[r²SCAN] CdHfO3 in C2/m, (001) surface, 21.2 Å film (remark: doubtful: it includes the strain energy of another functional's geometry): surface energy = 1.02 J/m2
[LDA] trigonal Ge2SiC in P3m1, neutral silicon on the germanium site (Si(Ge)) (next to 3 C and 1 Si), 36-atom host supercell: density of states within about 0.4 eV of the Fermi level = 0.149 states/eV per atom
[GGA-PBE] B20 MnSi (0 0 1) surface, 8.9 Å slab: net magnetic moment = 0.76 μB/atom
[LAK] rhombohedral NbSiC2 in R3m, neutral silicon on the carbon site (Si(C)) (next to 3 Nb and 1 Si), 28-atom host supercell: density of states within about 0.4 eV of the Fermi level = 0.339 states/eV per atom